At the ωB97M-V//r2SCAN+rVV10 level, tetrakis(ethylmethylamido)hafnium adsorbed on a full inhibitor layer of aniline (bound by aniline + OH* → C6H6N* + H2O; 4.2 per nm²) on a-HfO₂ (6.7 OH/nm²) (1.19 nm² surface unit cell) (remark: not checked against measurements; crowded by its periodic images; one patch of a glass that a learned potential made) shows a molecular adsorption energy (negative if bound) of -0.96 eV.
At the optB88-vdW//r2SCAN+rVV10 level, tricarbonyl(trimethylenemethane)ruthenium adsorbed on a full inhibitor layer of aniline (bound by aniline → C6H6N* + ½ H2; 1.9 per nm²) on bare ruthenium(0001) (1.57 nm² surface unit cell) (remark: not checked against measurements) shows a molecular adsorption energy (negative if bound) of -3.19 eV.
According to rev-vdW-DF2//r2SCAN+rVV10, MoO2Cl2 adsorbed on a full inhibitor layer of (dimethylamino)trimethylsilane (bound by SiMe3(NMe2) → SiC5H14N* + ½ H2; 2.0 per nm²), less one molecule per cell, on bare Mo(110) (1.54 nm² cell) (remark: not checked against measurements) has a molecular adsorption energy (negative if bound) of -5.04 eV.
According to HSE06-D3(BJ)//r2SCAN+rVV10, (2,4-dimethylpentadienyl)(ethylcyclopentadienyl)ruthenium adsorbed on amorphous TiO2 with 4.1 OH per nm² (1.46 nm² cell) (remark: not checked against measurements; one patch of a glass that a learned potential made) has a molecular adsorption energy (negative if bound) of -1.70 eV.
According to r2SCAN+rVV10, chlorotrimethylsilane adsorbed on bare Cu(111) (0.88 nm² cell) has a molecular adsorption energy (negative if bound) of -0.57 eV.
At the r2SCAN+rVV10 level, tricarbonyl(trimethylenemethane)ruthenium adsorbed on a full inhibitor layer of N,N-dimethylaniline (bound by PhNMe2 → C8H10N* + ½ H2; 2.2 per nm²), less one molecule per cell, on bare TiN(100) surface (1.78 nm² surface unit cell) (remark: not checked against measurements; its electronic state is in doubt) shows a molecular adsorption energy (negative if bound) of -1.05 eV.
At the optB88-vdW//r2SCAN+rVV10 level, MoCl5 adsorbed on dried a-SiO₂ substrate with strained Si exposed at the surface and free OH at 1.4 groups/nm² (1.45 nm² surface unit cell) (remark: not checked against measurements; one patch of a glass that a learned potential made; the slab has a lower form) shows a molecular adsorption energy (negative if bound) of -1.01 eV.
At the HSE06-D3(BJ)//r2SCAN+rVV10 level, MoO2Cl2 adsorbed on a full inhibitor layer of acetic acid (bound by AcOH + OH* → C2H3O2* + H2O; 5.4 per nm²), less one molecule per cell, on a-Al₂O₃ (7.2 OH/nm²) (1.11 nm² surface unit cell) (remark: not checked against measurements; one patch of a glass that a learned potential made; the reference layer relaxed to a lower form; the slab has a lower form) shows a molecular adsorption energy (negative if bound) of -1.22 eV.
At the r2SCAN+rVV10 level, MoCl5 adsorbed on Cu₂O(100) with a bridging OH density of 5.6 nm⁻², as a model of the native oxide on Cu (1.43 nm² surface unit cell) (remark: not checked against measurements; an electron probably moves on adsorption; includes a rearrangement of the surface) shows a molecular adsorption energy (negative if bound) of -2.88 eV.
According to r2SCAN+rVV10, bis(cyclopentadienyl)dimethylhafnium adsorbed on a full inhibitor layer of acetylacetone (enol) (bound by Hacac + NH2* → C5H7O2* + NH3; 3.4 per nm²), less one molecule per cell, on a-Si₃N₄ with an areal density of 4.3 per nm² for NH₂ and 4.3 per nm² for NH (1.16 nm² surface unit cell) (remark: not checked against measurements; one patch of a glass that a learned potential made; the slab has a lower form) has a molecular adsorption energy (negative if bound) of -0.82 eV.
At the r2SCAN+rVV10 level, (diethylamino)trimethylsilane adsorbed on bare tungsten(110) (1.13 nm² surface unit cell) shows a molecular adsorption energy (negative if bound) of -1.18 eV.
At the rev-vdW-DF2//r2SCAN+rVV10 level, tricarbonyl(trimethylenemethane)ruthenium adsorbed on a full inhibitor layer of trimethoxy(propyl)silane (bound by Si(nPr)(OMe)3 + H* → SiC5H13O2* + CH4O; 2.3 per nm²), less one molecule per cell, on hydroxylated monoclinic ZrO2(-111), with 4.5 bridging OH per nm² (1.33 nm² cell) (remark: not checked against measurements) shows a molecular adsorption energy (negative if bound) of -0.87 eV.
At the rev-vdW-DF2//r2SCAN+rVV10 level, butylphosphonic acid adsorbed on bare cobalt(0001) (1.47 nm² surface unit cell) (remark: this method missed its lab check on desorption) shows a molecular adsorption energy (negative if bound) of -1.25 eV.
At the rev-vdW-DF2//r2SCAN+rVV10 level, tetraisopropoxohafnium adsorbed on a-Ta₂O₅ (4.7 OH/nm²) (1.27 nm² surface unit cell) (remark: not checked against measurements; one patch of a glass that a learned potential made; the adsorbed molecule has a nearly broken bond; the slab has a lower form) shows a molecular adsorption energy (negative if bound) of -2.37 eV.
According to optB88-vdW//r2SCAN+rVV10, (dimethylamino)trimethylsilane adsorbed on hexagonal-phase La₂O₃(0001) hydroxylated to 10.0 OH groups/nm² (1.20 nm² surface unit cell) (remark: not checked against measurements; the slab has a lower form; the surface has many forms, and lower ones may exist) has a molecular adsorption energy (negative if bound) of -0.88 eV.
At the r2SCAN+rVV10 level, Ge2H6 adsorbed on a-Si₂N₂O (NH₂: 1.7 nm⁻², OH: 3.4 nm⁻², NH: 3.4 nm⁻²) (1.18 nm² surface unit cell) (remark: not checked against measurements; one patch of a glass that a learned potential made; the slab has a lower form) shows a molecular adsorption energy (negative if bound) of -0.47 eV.